With PET-OMAD-S (machine-learned potential), we obtain for wurtzite aluminum nitride [P63mc] an elastic constant C44 of 104.1 GPa, a Poisson's ratio (Hill average) of 0.248, a Vickers hardness (empirical estimate) of 17.67 GPa, a longitudinal speed of sound in a polycrystal of 10.36 km/s, a transverse speed of sound in a polycrystal of 6.000 km/s and an elastic Debye temperature of 906.3 K. As measured, AlN (P63mc) has a C44 of 118 GPa (hexagonal, single crystal, 298 K), a Poisson's ratio of 0.25 (ceramic, hot-pressed), a Vickers hardness of 1225 kgf/mm² (298 K), a longitudinal speed of sound of 10.45 km/s (ceramic, sintered, 1-2% porosity, typical value), a transverse speed of sound of 6333 m/s, or 6.333 km/s (wurtzite) and a Debye temperature of 1150 K (298 K).
Calculations on Co7AgO8 [R-3m] ([0001] axis strained uniaxially by +1.5%) with CHGNet 0.3.0 (machine-learned potential) (remark: doubtful: it relaxed to a cell whose proportions differ from the given one's by over 8%) yield a volume of 10.1 Å³ per atom.
Calculations on B1 gallium arsenide with GGA-PBEsol yield a bulk modulus of 83 GPa. Experiment gives GaAs (cubic, F-43m) a bulk modulus of 75 GPa.
With GGA-PBEsol, we obtain for LiLaW2O8 [I-4] (-3% biaxial strain in the (001) plane) a strain normal to the (001) plane of 2.381 %.